First-principles data

Task: estimate the r2SCAN meta-GGA result for SnLa2SrO6 (No. 146) (R3-ordered, unlike-pair fraction 67%) (remark: doubtful: a label or description may not fit the structure that was computed).
Answer: energy per atom referenced to the R3-ordered phase with 71% unlike pairs -10.78 meV per atom

Q: What does HSE06 hybrid DFT give for NbBi2LiO6 (No. 146) (R3-ordered, unlike-pair fraction 40%) (remark: doubtful: it includes the strain energy of another functional's geometry)?
A: The energy per atom referenced to the R3-ordered phase with 71% unlike pairs is 68.03 meV per atom.